First-principles data

At the r2SCAN+U level, CrTiO4 in I-4 shows a rigidity modulus of 112 GPa and a Young's modulus E of 286 GPa.
According to G0W0 from r2SCAN, MgB2O4 in I-4 has a theoretical Eg,dir − Eg (G0W0, no excitonic effects) of 0.30 eV.
According to r2SCAN+U, cubic Li₂LaCu₃Ru₂O₁₂ in Pn3̄ (remark: the magnetic order is undecided) has a largest atomic magnetic moment of 0.98 μB, a magnetic polarization J of 0.17 T, an absolute spin polarisation at the Fermi level of 98 % and an energy gain of the FM state over the most stable alternative spin configuration of -38 meV per magnetic atom.
According to r2SCAN meta-GGA, the (112̄4) hexagonal YAlB₄ surface in P6/mmm has a surface formation energy of 1.92 J/m2.